Calculated properties

When the W3GeSi5(010) surface (Fmm2, No. 42) (20.5 Å thick layer) is calculated with r2SCAN+SOC, the density of states within about 0.2 eV of the Fermi energy is 0.291 states/eV per atom. We ran PBEsol on a neutral native O interstitial in RuO2 (P4_2/mnm, No. 136) (supercell size: 24 atoms, chemical potential limit: O-rich) and found that its defect formation energy is 2.9 eV. When ScGe2SbTe5 (P3m1, No. 156) is calculated with rVV10, the elastic stiffness constant C13 is 26.94 GPa, the elastic stiffness constant C33 is 65.69 GPa and the elastic stiffness constant C44 is 25.25 GPa. When the Ta2NbC3(001) surface (Immm, No. 71) (4.8 Å thick layer) is calculated with PBE, the E_surf is 3.5 J m-2. When the neutral Zn vacancy (site 2 of 2) in MgCd3Zn2S6 (P3m1, No. 156) (supercell of 36 atoms) is calculated with PBE, the average outward breathing displacement of the defect's nearest neighbours is 0.116 angstrom and the maximum change in position of a host atom is 0.240 angstrom. When Nb substituting for Ta in TaWS3Se (P3m1) (25% Nb) is calculated with r²SCAN, the density of states within about 0.4 eV of the Fermi energy is 0.334 states/eV per atom. We ran PBE on the A-La2O3(11-20) surface (5.9 Å thick layer) and found that its E_vac − E_CBM is 1.3 eV. Measurements on La2O3 (P-3m1) find an electron affinity of 1.9 eV. We ran PW91 on Cu-site Zn (site 1 of 2) in CaCu2SnSe4 (I-4, No. 82) (substitution level 1/8) (remark: doubtful: it includes the strain energy of another functional's geometry) and found that its substitution energy is -0.6 eV. When the CuPt-type InGaAs2(11-20) surface (6.2 Å thick layer) is calculated with HSE06, the calculated band gap is 0.9 eV. Experiment gives bulk Ga0.5In0.5As (alloy, F-43m) a band gap of 0.81 eV. We ran r²SCAN on neutral Ta on the Hf site in HfTa2C3 (I4/mmm, No. 139) (supercell of 30 atoms) and found that its average outward breathing displacement of the defect's nearest neighbours is -0.028 angstrom and its maximum change in position of a host atom is 0.029 angstrom. We ran PBE on the neutral Zr vacancy in HfZrMo4 (F-43m, No. 216) (supercell of 24 atoms) and found that its average outward breathing displacement of the defect's nearest neighbours is -0.011 angstrom and its maximum change in position of a host atom is 0.012 angstrom. We ran SevenNet-l3i5 (machine-learned potential) on neutral Y on the La site in LaYAl2O6 (R32, No. 155) (40-site supercell, all Δμ = 0 relative to the elemental phases) and found that its defect formation energy is 0.1 eV.